Calculated properties

hcp thulium [#194] | PBE0 | lattice constant a 3.550 Å | lattice constant c 5.715 Å; vs experiment: a = 3.54 Å (hexagonal)